formula	system	theory	remark	minimum Gd–O interatomic distance in charge state +1 [Å]	displacement of Gd from the lattice site in charge state +1 [Å]	minimum Gd–O interatomic distance in charge state -1 [Å]	displacement of Gd from the lattice site in charge state -1 [Å]
tetragonal BaTiO3	Gd on the Ti site (Gd_Ti)	DD-RSH-CAM	the perfect host is probably unstable at 0 K	2.18	0.09	2.20	0.08